Ti<sub>2</sub>Pt<sub>3</sub>Ni<sub>3</sub> (Pmmm, #47), Ti-site Mn (Mn<sub>Ti</sub>), 1 of 8 replaced; PBEsol; density of states within about 0.4 eV of the Fermi level: 0.453 states/eV per atom; spin polarisation near the Fermi level: 5.57 %; net spin moment of the cell: 4.964 μB; largest spin moment on one atom: 3.826 μB
LaZn<sub>5</sub>Ga<sub>7</sub> (C2, #5), neutral Ga monovacancy (V<sub>Ga</sub>) (next to 5 Ga, 2 La and 5 Zn), 26-atom supercell; HSE12s; density of states within about 0.4 eV of the Fermi level: 0.288 states/eV per atom
TaWSi<sub>4</sub> (C2/m, #12), Si-site Bi (Bi<sub>Si</sub>) (next to 5 Si, 4 Ta and 1 W), 1 of 24 replaced; r2SCAN+SOC; density of states within about 0.4 eV of the Fermi level: 0.231 states/eV per atom
Cu<sub>2</sub>Ag<sub>4</sub>Au<sub>2</sub>Al (Cm, #8); LDA; density of states within about 0.4 eV of the Fermi level: 0.290 states/eV per atom
Sc<sub>4</sub>Ir<sub>7</sub>Ge<sub>6</sub> (Im-3m, #229), Sc-site La (La<sub>Sc</sub>), 1 of 8 replaced; HSE06; density of states within about 0.4 eV of the Fermi level: 0.302 states/eV per atom
La<sub>2</sub>PdNi<sub>3</sub>As<sub>4</sub> (P-4m2, #115); r2SCAN (remark: doubtful: the average over energy may be far from the value at the Fermi level itself, and can even change the other way); density of states within about 0.4 eV of the Fermi level: 0.468 states/eV per atom
AgZn<sub>4</sub>In (F-43m, #216), Zn-site Cd (Cd<sub>Zn</sub>), 1 of 16 replaced; r2SCAN+D3(BJ) (remark: doubtful); density of states within about 0.4 eV of the Fermi level: 0.255 states/eV per atom
NdOs4P12 (Im-3); r2SCAN; density of states within about 0.4 eV of the Fermi level: 0.419 states/eV per atom; spin polarisation near the Fermi level: -0.99 %; largest spin moment on one atom: 2.810 μB